First-principles data

rVV10 run on MoSSe3V [P3m1, No. 156], constrained to the NbMoSSe3 lattice finished: magnetic moment = 0.16 μB/atom
r2SCAN run on Co2P2Y [I4/mmm, No. 139] finished: magnetic moment = 0.32 μB/atom
HSE06+D3(BJ) run on TaMoS3Te [P3m1], +1% biaxial strain in the (0001) plane finished: magnetic moment = 0.14 μB/atom
PBEsol run on FeMnZn4 [P4/mmm, No. 123], +0.8% strain applied along the [100] axis finished: magnetic moment = 0.80 μB/atom
LDA run on CoCu2InPd [P3m1, No. 156], constrained to the CoPdAu2In lattice finished: magnetic moment = 0.38 μB/atom
r2SCAN+rVV10 run on GaMn2Ti [Fm-3m, No. 225], biaxial ε_∥ = -1.2%, (001) plane (remark: doubtful) finished: magnetic moment = 1.15 μB/atom
TM run on Ag3Al4Co [P4/mmm, No. 123] finished: magnetic moment = 0.09 μB/atom
r2SCAN run on FeZr2 [Cmcm, No. 63] finished: magnetic moment = 0.27 μB/atom
LDA+U run on BiEr2N2 [I4/mmm, No. 139], constrained to the Er2BiO2 lattice finished: magnetic moment = 1.11 μB/atom
WC run on CaCuF6 [R-3, No. 148] finished: magnetic moment = 0.12 μB/atom
r2SCAN+rVV10 run on F6RhZn [R-3, No. 148], biaxial ε_∥ = +2.4%, (0001) plane finished: magnetic moment = 0.12 μB/atom
LDA run on CrMgO2 [P4/mmm, No. 123] (remark: not the ground state) finished: magnetic moment = 0.91 μB/atom